DFT results

DFT (r2SCAN) predicts that In2Th3 (P4/mbm) has a crystal density of 9.94 g/cc and an atomisation energy per atom of 4.81 eV per atom.
r2SCAN+rVV10 gives GaLa3 (Pm-3m) a crystal density of 6.88 g/cc, an atomisation energy per atom of 4.25 eV per atom and a total density of states (TDOS) at EF of 1.40 per eV per atom.